## a free-standing (010) film of 9 cation layers cut from θ (C2/m) Al2O3, indexed on a 11.8 × 2.9 × 5.6 Å cell, bare
PBEsol on r2SCAN+rVV10 geometries results
remark: not checked against measurements
surface energy σ (mean of both faces): 1.77 J m⁻²
relative energy referenced to the α (corundum, R3̄c) bulk phase: 488.5 meV per cation

## Si–Si bond-breaking reaction of F⁻ with Si(OH)₃-Si(SiH₃)(GeH₃)₂, a cluster model for SiGe, in water, 3 extra explicit H2O, [etchant] = 1 M, associative pathway
ωB97M-V/SMD//B3LYP-D4 results
remark: this method missed its lab check
gas-phase electronic contribution to the activation free energy at 25 °C: -135.7 kJ/mol
continuum solvation contribution to the Gibbs energy of activation at 25 °C: 86.8 kJ/mol
contribution of the zero-point energy change to the free energy of activation at 25 °C: 18.7 kJ/mol
thermal enthalpy contribution to ΔG‡ at 25 °C: -6.5 kJ/mol
entropic component of the activation free energy (−TΔS, 25 °C): 73.1 kJ/mol

## Ge(100)-(2×1) with one OH and one H coadsorbed on each dimer in a non-alternating arrangement along the row, C atom (in C4H12NSi; bonded to 2 H, N and C; one of 2 alike) of the adsorbed product of the step O-H* + SiH2(NEt2)2 → O-SiH2(NEt2)* + HNEt2, at a coverage of 0.78/nm²
r2SCAN+rVV10 results
remark: the product may have lower forms
smallest bond length d(C–H): 1.09 Å
largest bonded C–H distance: 1.10 Å
internuclear distance of the carbon-nitrogen bond: 1.48 Å
C–C bond length: 1.52 Å
vertical position with respect to the top non-H surface atom prior to adsorption: 2.3 Å

## gas-phase formation of Sn(CH₃S)(CH₃)₃ and CH₄ from Sn(CH₃)₄ and CH₃SH by protonolysis
transition-state theory with Eckart tunneling on ωB97M-V//ωB97X-D3(BJ) results
remark: this method missed its lab check on rates
log₁₀ of the rate coefficient in cm³ molecule⁻¹ s⁻¹ at 100 °C in the high-pressure limit: -36.4
log₁₀ of the rate coefficient in cm³ molecule⁻¹ s⁻¹ at 200 °C in the high-pressure limit: -31.7
log₁₀ of the rate coefficient in cm³ molecule⁻¹ s⁻¹ at 300 °C in the high-pressure limit: -28.6
log₁₀ of the rate coefficient in cm³ molecule⁻¹ s⁻¹ at 400 °C in the high-pressure limit: -26.3

## pristine Mo(110), band of the antisymmetric deformation of CH3 bonded to Si (2 modes per cell) at the reacting site before the step Cl* + SiMe3* → SiMe3Cl (earlier: SiMe3Cl dissociates at its bond to Cl), simulation cell of 1.1 nm²
r2SCAN+rVV10 results
remark: not checked against measurements
surface-normal component of the infrared intensity per cell: 0.6 km/mol

## monoclinic HfO₂, Te atom occupying an O lattice site (TeO), charge -1, spin 1/2, on the O site with 3 Hf at a mean 2.08 Å, about C1 symmetry, nucleus: O with 4 Hf at 2.13 to 2.21 Å, 2.13 Å from the atom with the most spin
r2SCAN on HSE06 geometries results
remark: in a test radical the isotropic part was over 25% off the all-electron value
a_iso(¹⁷O): -2.25 MHz
¹⁷O dipolar hyperfine coupling T (A∥ = a_iso + 2T): -3.05 MHz

## antipolar orthorhombic (Pbca) Hf0.5Zr0.5O2 with Ca on 6.25% of the cation sites and compensating vacancies on 3.12% of the O sites, clamped to the polar phase's (111) plane at -2% biaxial strain, in its own lowest orientation, one quasi-random Hf15Zr15Ca2O62 cell
r2SCAN+rVV10 results
remark: not checked against measurements
relative energy (polar Pca2_1 film = 0): -23.6 meV per formula unit

## RhAl in Pm-3m, In migration by the vacancy mechanism, on Al's site, paired with a vacancy of Al
optB86b-vdW on r2SCAN geometries results
remark: not checked against measurements; activation energies built on it missed their lab check
migration barrier in all three dimensions: 2.05 eV
highest transition-state energy among the impurity hops, referenced to the ground-state impurity–vacancy complex: 2.05 eV